First-principles data

## diamond (carbon), copper at an interstitial site (Cu_i)
HSE06 results
remark: a lower state may be missing; less sure for a partly filled d or f shell; the host's gap may be too narrow; this method missed its lab check
ε(+1/0) − Ev: 3.28 eV
Ec − ε(+1/0): 2.02 eV
ε(0/-2) − Ev: 4.30 eV
Ec − ε(0/-2): 1.00 eV